Simulation summary

With DFT-r2SCAN, we obtain for NiHg₂ [P4/mmm] a volume of 19 Å³ per atom.
Calculations on CoMnO₂ [R3̄m] with r²SCAN+U yield a calculated least direct gap of 2.55 eV.
Calculations on Pb2VO3F3 [Cm] with DFT-r2SCAN yield a magnetic moment of 0.0 μB per atom.
With DD-r²SCANH with spin-orbit coupling, we obtain for scheelite lutetium phosphate an excess of the least direct gap over the band gap by DD-r2SCANH of 0.06 eV.
Calculations on GdAcO3 [Pnma] with DFT-r2SCAN yield a density of 8.68 g/cm³, an energy above competing phases of 8 meV/atom and a cohesive energy of 6.87 eV/atom.
Calculations on KNi2P2 [Cmcm] with r²SCAN+rVV10 yield a volume of 18 Å³ per atom.
With G₀W₀@r²SCAN, we obtain for AlNbO₄ (aluminum niobate) [P4̄2₁m] a least direct gap by G0W0 from r2SCAN of 4.13 eV and an excess of the least direct gap over the band gap by G0W0 from r2SCAN of 0.00 eV.
Calculations on GdCoIn₅ [P4/mmm] with DFT-r2SCAN yield a density of 8.45 g/cm³, an energy above competing phases of 3 meV/atom, a cohesive energy of 3.27 eV/atom and a states at Fermi level of 0.33 per eV per atom.